| Compound | System | Theory | Remark | (0/-1) charge transition level above the a-Si3N4 VBM [eV] |
|---|---|---|---|---|
| Si dangling bond (backed by three N) near the interface of SiO2 on Si3N4 | 2.0 Å into the a-Si3N4 from interface 1 | TASK | one site in one model; the same calculation in HSE06 missed its lab check | 2.61 |